[PET-OMAD-S (machine-learned potential)] BeZnSe2 (beryllium zinc selenide) (Pmn21): volume = 19 Å³/atom